Calculated properties

formula	symmetry	case	method	remark	result
2H-AlN	-	point defect As_i, charge -1, no free-carrier scattering, 1e20 defects/cm³, 300 K, relaxation-time approximation	PBEsol (partly with r²SCAN force constants) + T-matrix and Boltzmann transport	the same calculation in r2SCAN missed its lab check on dopants that give free carriers; the defect's scattering is probably a little low; rough, as an atom is too loosely held to be harmonic	frequency below which phonons contribute 50% of κ_L 6.9 THz; Λ_ph at 50% cumulative κ_ph 28 nm
YNi2P2	#139	r2SCAN structure	LAK + Boltzmann transport with a constant relaxation time	the same calculation in r2SCAN missed its lab check on Hall coefficients for a constant mean free path	295 K ordinary Hall coeff. (low field, B along a, − for electrons, + for holes) 1.16 ×10⁻¹⁰ m³/C; low-field ordinary Hall coefficient R_H at 295 K for B ∥ c 1.72 ×10⁻¹⁰ m³/C; ordinary ⟨R_H⟩ (295 K, B → 0, orientation average) 1.34 ×10⁻¹⁰ m³/C
trisilylamine adsorbed on β-Si3N4(0001) with 6.0 NH2 and 6.0 NH per nm²	-	coverage 0.67 per nm², intact	ωB97M-V//r²SCAN+rVV10	not checked against measurements	energy of adsorption, negative when adsorption is favorable -0.55 eV
interstitial H near the amorphous-SiO2-on-amorphous-InGaZnO4 interface (model 2)	-	0.9 Å into the amorphous SiO2 from interface 2, bonded to 1 O at charge +1, bonded to 1 Zn at charge -1	HISS	one site in one model; a metastable level in HSE06; the same calculation in HSE06 missed its lab check	Fermi level above the amorphous InGaZnO4 VBM at which charge states 0 and -1 have equal formation energy 2.12 eV